[DFT (r2SCAN)] Ba3Gd2O7 [I4/mmm]: gadolinium electric field gradient (Vzz) = 7.60 ×10²¹ V/m², quadrupole asymmetry parameter for gadolinium = 0.00, magnitude of the Gd quadrupole coupling constant = 234 MHz, highest nuclear quadrupole resonance frequency of gadolinium = 117 MHz
[DFT (r2SCAN)] NaBiWTeO8 [I-4]: sodium electric field gradient (Vzz) = -0.33 ×10²¹ V/m², quadrupole asymmetry parameter for sodium = 0.00, magnitude of the Na quadrupole coupling constant = 0.819 MHz, highest nuclear quadrupole resonance frequency of sodium = 0.409 MHz, bismuth electric field gradient (Vzz) = 0.066 ×10²¹ V/m², quadrupole asymmetry parameter for bismuth = 0.00
[DFT (r2SCAN)] ZrNbN2 [Pbcm]: zirconium electric field gradient (Vzz) = 1.21 ×10²¹ V/m², quadrupole asymmetry parameter for zirconium = 0.10, magnitude of the Zr quadrupole coupling constant = 5.14 MHz, highest nuclear quadrupole resonance frequency of zirconium = 1.54 MHz, niobium electric field gradient (Vzz) = 1.67 ×10²¹ V/m², quadrupole asymmetry parameter for niobium = 0.49
[r²SCAN+U] CaTiV(PO4)3 [Cc]: calcium electric field gradient (Vzz) = -5.15 ×10²¹ V/m², quadrupole asymmetry parameter for calcium = 0.04, magnitude of the Ca quadrupole coupling constant = 5.08 MHz, highest nuclear quadrupole resonance frequency of calcium = 1.09 MHz, titanium electric field gradient (Vzz) = -0.27 ×10²¹ V/m², quadrupole asymmetry parameter for titanium = 0.33
[r²SCAN+rVV10] Sr4GeTe5 [I4]: strontium electric field gradient (Vzz) = 1.11 ×10²¹ V/m², quadrupole asymmetry parameter for strontium = 0.65, magnitude of the Sr quadrupole coupling constant = 8.18 MHz, highest nuclear quadrupole resonance frequency of strontium = 1.32 MHz, germanium electric field gradient (Vzz) = -8.86 ×10²¹ V/m², quadrupole asymmetry parameter for germanium = 0.00
[DFT (r2SCAN)] MgHf5 [P-62m]: magnesium electric field gradient (Vzz) = 0.20 ×10²¹ V/m², quadrupole asymmetry parameter for magnesium = 0.00, magnitude of the Mg quadrupole coupling constant = 0.978 MHz, highest nuclear quadrupole resonance frequency of magnesium = 0.294 MHz
[r²SCAN+rVV10] Rb2PbHg2Te4 [C2/m]: rubidium electric field gradient (Vzz) = -0.47 ×10²¹ V/m², quadrupole asymmetry parameter for rubidium = 0.22, magnitude of the Rb quadrupole coupling constant = 1.52 MHz, highest nuclear quadrupole resonance frequency of rubidium = 0.765 MHz, lead electric field gradient (Vzz) = 22.7 ×10²¹ V/m², quadrupole asymmetry parameter for lead = 0.02
[DFT (r2SCAN)] Rb2BiF6 [P21/c]: rubidium electric field gradient (Vzz) = 4.22 ×10²¹ V/m², quadrupole asymmetry parameter for rubidium = 0.74, magnitude of the Rb quadrupole coupling constant = 13.6 MHz, highest nuclear quadrupole resonance frequency of rubidium = 7.42 MHz, bismuth electric field gradient (Vzz) = 4.28 ×10²¹ V/m², quadrupole asymmetry parameter for bismuth = 0.64